Simulation summary

With r²SCAN, we obtain for GaOsCoZr in F-43m, No. 216 a largest atomic moment of 0.09 μB, a magnetisation of 0.00 T, a size of the spin polarisation at Fermi level of 68 % and a lead of parallel spins over the best other order of 0.0 meV per magnetic atom.

Calculations on NiBr4 in P-3m1, No. 164 with r²SCAN+rVV10 (remark: the magnetic order is undecided) yield a largest atomic moment of 1.54 μB, a magnetisation of 0.18 T and a lead of parallel spins over the best other order of 0.0 meV per magnetic atom.

Calculations on Pb13Au6Co8Th13 in R3, No. 146 with r²SCAN yield a largest atomic moment of 1.63 μB and a lead of parallel spins over the best other order of -7 meV per magnetic atom.

Calculations on CoFeTi2As2 in Immm, No. 71 with r²SCAN yield a largest atomic moment of 2.64 μB, a magnetisation of 0.51 T, a size of the spin polarisation at Fermi level of 39 % and a lead of parallel spins over the best other order of 5 meV per magnetic atom.

Calculations on V4Si2O11 in P1 with PBE+U (remark: the magnetic order is undecided) yield a largest atomic moment of 1.45 μB, a magnetisation of 0.00 T and a lead of parallel spins over the best other order of -20 meV per magnetic atom.

Calculations on TiV4O5 in P-1 with r²SCAN yield a largest atomic moment of 2.05 μB and a magnetisation of 0.00 T.

With r²SCAN, we obtain for FeLi2O3 in Cmc21, No. 36 a largest atomic moment of 2.75 μB, a magnetisation of 0.00 T and a lead of parallel spins over the best other order of -100.9 meV per magnetic atom.

Calculations on NiFe(PO4)F in C2/c with PBE+U yield a largest atomic moment of 3.45 μB, a magnetisation of 0.00 T and a lead of parallel spins over the best other order of -11 meV per magnetic atom.

With r²SCAN, we obtain for Al2FeRe in P4/nmm, No. 129 a largest atomic moment of 1.05 μB, a magnetisation of 0.00 T, a size of the spin polarisation at Fermi level of 0.0 % and a lead of parallel spins over the best other order of -21 meV per magnetic atom.

With r²SCAN, we obtain for ZnIr2Mn in Fm-3m, No. 225 a largest atomic moment of 3.49 μB, a magnetisation of 0.00 T, a size of the spin polarisation at Fermi level of 0.0 % and a lead of parallel spins over the best other order of -126.1 meV per magnetic atom.

Calculations on Sr2La2Fe4O11 in Amm2 with r²SCAN yield a largest atomic moment of 3.71 μB, a magnetisation of 0.00 T and a lead of parallel spins over the best other order of -364 meV per magnetic atom.

With r²SCAN, we obtain for Co2KF7 in P21/c, No. 14 a largest atomic moment of 3.01 μB and a magnetisation of 0.00 T.